Calculated properties

We ran r2SCAN+U+rVV10 on CrRuSbO7 (space group C2221) and found that its cell volume per atom is 10.7 A^3/atom.
We ran r2SCAN meta-GGA on TaPt$_{2}$B (tantalum platinum boride) (space group P$\bar{3}$m1) and found that its magnetization M is 0.00 Bohr magnetons per atom.
When cubic perovskite SrVO$_{3}$ (double counting: fixed, bands: r2scan, kelvin: 600) is calculated with r2SCAN+DMFT at 600 K with a fixed double counting, the smaller of the magnetic-ion shares of the valence and conduction band edge states in DMFT, taken as 0 when no gap exists or a wide band sets it is 0.00 %.
When V4Fe3Si (space group Fmm2) (no spin) is calculated with r2SCAN meta-GGA, the E$_{f}$ is 0.10 eV atom⁻¹.
We ran r2SCAN+U+rVV10 on Ti2SnO6 (space group P42/mnm) and found that its E$_{f}$ is -2.84 eV atom⁻¹.
We ran r2SCAN meta-GGA on WMoN$_{4}$ (tungsten molybdenum nitride) (space group P6$_{3}$/mmc) and found that its cell volume per atom is 9.5 A^3/atom.
When aluminum monotelluride (AlTe) (space group R3m) is calculated with r2SCAN meta-GGA, the E$_{f}$ is -0.47 eV atom⁻¹.
We ran r2SCAN+rVV10 on Sc$_{2}$Sn$_{3}$N$_{4}$ (scandium tin nitride) (space group R3m) and found that its theoretical density is 6.12 g/cc, its energy relative to the most stable decomposition products is 106 meV per atom, its cohesive energy is 5.13 eV atom⁻¹ and its density of states at the Fermi energy is 0.11 per eV per atom.